Computed values

ordered BaZr₀.₅Ti₀.₅O₃ (Pmm2, orthorhombic) by GLLB-SC → conduction-band effective mass 1.88 m_e
ZnTiCS (R3m, rhombohedral) by r2SCAN meta-GGA (remark: doubtful) → conduction-band effective mass 1.90 m_e
W3TeO12 (Pmmm) by GGA-PBEsol (remark: doubtful) → conduction-band effective mass 0.70 m_e
ScAlO₃ (C2/m, monoclinic), (001) biaxial strain, ε = +1.5% by DFT-LDA → conduction-band effective mass 1.39 m_e
AlCl3, sheet, +2% biaxial strain in its plane by GLLB-SC (remark: doubtful) → conduction-band effective mass 1.74 m_e
TaSbO₅ (Amm2, orthorhombic) by GGA-PBEsol → conduction-band effective mass 0.47 m_e
Zn3S2Se (P3m1), +4.5% biaxial strain in the (0001) plane by GGA-PBE → conduction-band effective mass 0.13 m_e
SrCaTiO₄ (I4mm, tetragonal) by RPBE (remark: doubtful) → conduction-band effective mass 0.62 m_e
LaSc2S4Cl (P4/mmm) by GGA-PBEsol → conduction-band effective mass 0.70 m_e
ordered Sn₀.₂₅Si₀.₇₅O₂ (C2/m, monoclinic), at 9 GPa by WC → conduction-band effective mass 0.41 m_e
AcI3 (P63/m) by WC → conduction-band effective mass 0.74 m_e
Ga₂AlP₂Sb (P3m1, trigonal) by r2SCAN meta-GGA (remark: doubtful: the gap is so narrow that the bands may be inverted) → conduction-band effective mass 0.14 m_e